| crystal | symmetry | system | method | site-averaged isomer shift δIS (rel. to InSb) [mm/s] |
|---|---|---|---|---|
| Sb4As3Se | No. 6 | 121Sb nuclear gamma resonance (NGR) spectrum | r2SCAN+rVV10 | -4.09 |
| Sr2Rh4GeSb3 | No. 115 | 121Sb nuclear gamma resonance (NGR) spectrum | r2SCAN | 1.72 |